First-principles data

We ran TM on SrFe2Se4 (space group I4/m) and found that its calculated band gap E_g is 0.0 eV.